At the r²SCAN level, V2CuAl (P21/m) shows a resistivity times mean free path along worst axis of 30.9 ×10⁻¹⁶ Ω m².
At the r²SCAN level, Ca2Ag17 (R-3m, no. 166) shows a resistivity times mean free path along worst axis of 15.1 ×10⁻¹⁶ Ω m².